Calculated properties

orthorhombic AgNbRb2Se4 (No. 70), (1 0 0) face, t_film = 4.5 Å by DFT-PBEsol -> avg. NN distance rNN 2.677 Å, geometric slab thickness excluding atomic radii 4.360 Å, min. internuclear distance 2.373 Å
hexagonal AuCa3Ge2Sn3 (No. 189), (10-10) face, t_film = 6.5 Å by DFT-r2SCAN -> avg. NN distance rNN 2.887 Å, geometric slab thickness excluding atomic radii 5.014 Å, min. internuclear distance 2.735 Å
monoclinic MoN2Ti3 (No. 12), (1 0 0) face, t_film = 8.5 Å by DFT-r2SCAN -> avg. NN distance rNN 2.061 Å, geometric slab thickness excluding atomic radii 6.702 Å, min. internuclear distance 2.001 Å
MgLa2N2 (I4/mmm), (101) surface, 10.8 Å film by DFT-r2SCAN -> avg. NN distance rNN 2.294 Å, geometric slab thickness excluding atomic radii 9.556 Å, min. internuclear distance 2.198 Å
MnNi5 (P-62m), (10-10) surface, 7.4 Å film by DFT-r2SCAN -> avg. NN distance rNN 2.423 Å, geometric slab thickness excluding atomic radii 6.118 Å, min. internuclear distance 2.407 Å
D019 Ni3Sn, (10-10) face, t_film = 13.6 Å by DFT-r2SCAN -> avg. NN distance rNN 2.499 Å, geometric slab thickness excluding atomic radii 12.18 Å, min. internuclear distance 2.382 Å
ScCoGe (P-62m), (10-10) surface, 5.5 Å film by DFT-PBEsol -> avg. NN distance rNN 2.486 Å, geometric slab thickness excluding atomic radii 4.535 Å, min. internuclear distance 2.392 Å
HfCuSi2, (100) film, about 7 Å thick, with Au for the outermost Cu by DFT-PBEsol -> avg. NN distance rNN 2.534 Å, out-of-plane distance between the outermost atoms 5.949 Å, nearest-neighbour distance from a substitution site to the rest of the slab 2.529 Å